According to GGA-PBEsol, potassium thiogallate (KGaS2) in #122 has a m_e* of 0.34 m₀. According to GGA-PBEsol, copper tantalum selenide (Cu3TaSe4) in #121 has an E_f of -0.29 eV atom⁻¹.